{"compound": "La6Ge2SbSe3", "space_group": "C2/m", "method": "r2SCAN+rVV10", "C44 [GPa]": 64.4, "C55 [GPa]": 30.6, "C66 [GPa]": 28.2, "C15 [GPa]": 17.9, "C25 [GPa]": -8.1, "C35 [GPa]": -5.4}